rev-vdW-DF2 run on hydroxylated α-Al2O3(0001) slab bearing 15.3 bridging OH per square nanometer of surface, band of the Mo-F stretch of F bonded to Mo (mixed with the bend of OH bonded to two Al; the higher in wavenumber of 2 such; one mode per cell) at the reacting site before the step O-H* + O-MoF5* → (O)2MoF4* + HF (earlier: MoF6 binds at O-H and loses F as HF), cell covering 1.4 square nanometres (remark: such values missed their lab check in r2SCAN+rVV10) finished: harmonic vibrational wavenumber ν̃ = 652 cm^-1
HSE06 at r2SCAN's lattice run on diamond cubic Si in Fd-3m, N on Si's site next to interstitial F, charge 0, C1 but nearly Cs symmetry, local vibrational mode: the 3rd highest of 3 finished: vibrational wavenumber in the harmonic approximation using a cell with 64 sites and a single k point = 677 cm^-1
GGA-PBEsol run on β-Si3N4(0001) with 6.0 NH2 and 6.0 NH per nm², band of the bend of NH bonded to two Si (2 modes per cell) at the reacting site before the step N-H* + SiH2I2 → N-SiH2I* + HI, 1.5 nm² cell (remark: such values missed their lab check in r2SCAN+rVV10) finished: intensity-weighted ⟨ν̃_harm⟩ = 1183 cm^-1
HSE06 at r2SCAN's lattice run on 4H-SiC in P63mc, C on Si's site next to interstitial C, 4H polytype, charge +2, Cs symmetry, local vibrational mode: the 3rd highest of 5 finished: ω_harm = 1171 cm^-1